At the r2SCAN+rVV10 level, cubic Cs3Rb3Sc2Cl12 in Ia-3d shows a calculated direct band gap of 4.60 eV. According to DFT (r2SCAN), monoclinic Y2CrMoO6 in P21/c has an E_form of -3.0 eV per atom. According to DFT (PBE), tetragonal Y2Mg2Ru in I4/mmm has a density of 4.52 g cm⁻³, a ΔE vs. competing phases of -7 meV per atom, an E_coh per atom of 3.86 eV per atom and a DOS at the Fermi level of 0.54 per eV per atom. According to DFT (r2SCAN), orthorhombic CaRe2O6 in Pmc21 has an E_form of -2.1 eV per atom. At the r2SCAN+U level, monoclinic Y2MgCoO6 in P21/c shows a magnetization M of 0.0 μ_B/atom. At the r2SCAN+rVV10 level, trigonal Cu3InI6 in P-31m shows a volume per atom of 31 Å³ per atom. According to DD-r2SCANH with spin-orbit coupling, Cs2CdBr2Cl2 in I4/mmm has an energy by which the lowest direct gap exceeds the band gap with the DD-r2SCANH functional of 0.17 eV. According to DFT (r2SCAN), cubic Zr3Ta5V16 in P-43m (spin-paired calculation) has a calculated bandgap of 0.0 eV. At the DFT (r2SCAN) level, tetragonal LaNi2Zn2 in I4/mmm shows a volume per atom of 17 Å³ per atom. According to DFT (r2SCAN), LiCu4FeO8 in P2/m has a volume per atom of 12 Å³ per atom. At the DFT (r2SCAN) level, cubic Ca2Si in Fm-3m shows a ΔE vs. competing phases of -43 meV per atom. According to DFT (r2SCAN), hexagonal CeCo3B2 in P6/mmm (spin-paired calculation) has an E_form of -0.4 eV per atom. According to DFT (r2SCAN), tetragonal TlIF4 in I4/mcm has an E_form of -1.6 eV per atom. According to DFT (r2SCAN), hexagonal La2CoSi3 in P6/mmm has an E_form of -0.7 eV per atom. At the DFT (r2SCAN) level, monoclinic CuFeF4 in C2/m shows a largest site-resolved magnetic moment of 3.61 Bohr magnetons, a magnetization of 0.00 T, an abs((N_↑ − N_↓)/(N_↑ + N_↓)) at EF of 0.0 % and an energy of the lowest non-ferromagnetic order relative to the ferromagnetic state of -9 meV per magnetic atom. At the DFT (r2SCAN) level, NaAgAs2S4 in P1 shows an E_form of -0.4 eV per atom. At the r2SCANh level, rhombohedral CaBiO3 in R3 shows a calculated bandgap of 1.9 eV. According to the learned potential PET-OMATPES, at its own relaxed structure and not DFT's, LiUF4 in I41/amd has a volume V after geometry optimisation with a machine-learned force field of 15.15 Å³ per atom, a MLIP formation energy (MLIP-relaxed structures) of -3.681 eV per atom and a machine-learned force field energy above the hull of competing phases at MLFF-optimised geometries of 58 meV per atom. According to r2SCAN+U, Li2V(PO4)F2 in C2 has a density of 3.34 g cm⁻³ and a ΔE vs. competing phases of 11 meV per atom. According to DFT (r2SCAN), cubic Li3ScO3 in Pm-3m has an E_form of -2.6 eV per atom. According to DFT (r2SCAN), cubic Ba2NiOsO6 in Fm-3m has a density of 7.93 g cm⁻³, a ΔE vs. competing phases of -31 meV per atom, an E_coh per atom of 5.45 eV per atom and a DOS at the Fermi level of 0.62 per eV per atom. At the DFT (r2SCAN) level, NaLiMgSn in F-43m shows a volume per atom of 22 Å³ per atom. At the DFT (r2SCAN) level, Nb2O3 in C2/c shows a magnetization M of 0.0 μ_B/atom. According to DFT (r2SCAN), TiRh3B in Pm-3m has an E_form of -0.6 eV per atom. According to DFT (PBE), defect chalcopyrite ZnGa2S4 in I-4 has a volume per atom of 22 Å³ per atom. According to DFT (r2SCAN), Zr2Mn3P in P63/mmc has a volume per atom of 15 Å³ per atom. According to r2SCAN+rVV10, orthorhombic LaAuO2 in Pmmn has an E_form of -2.2 eV per atom. According to DFT (r2SCAN), rhombohedral Au6BeSi in R-3 (spin-paired calculation) has a modulus of elasticity in shear of 12 GPa and a modulus of elasticity in tension of 34 GPa. At the DFT (r2SCAN) level, rhombohedral Zr2Nb4Al4C9 in R-3m (spin-paired calculation) shows a modulus of elasticity in shear of 166 GPa and a modulus of elasticity in tension of 404 GPa. According to r2SCAN+U+rVV10, Bi3Mn4O12(NO3) in P312 has a magnetization M of 0.0 μ_B/atom. At the r2SCAN+U level, monoclinic Cr5F13 in C2/m shows a volume per atom of 13 Å³ per atom. According to G0W0@r2SCAN, orthorhombic KSrCl3 in Pnma has a lowest direct Eg^QP (G0W0 from r2SCAN) of 8.62 eV and an Eg,dir − Eg (G0W0 on r2SCAN) of 0.00 eV.